First-principles data

At the r2SCAN level, La2RhAu2 [No. 12] shows a mean atomic volume of 25 Å³/atom.
At the r²SCAN+rVV10 level, La7CoCl12 [No. 148] shows a calculated minimum direct band gap of 0.30 eV.